Simulation summary

| compound | space group | functional | result |
|---|---|---|---|
| Hf3PtS7Te | R3m | hybrid DFT (HSE06) | electron effective mass 0.49 m_e |
| HgAl4Sb4S | R3m | PET-OMat-S (machine-learned potential) | enthalpy of formation -0.19 eV atom⁻¹ |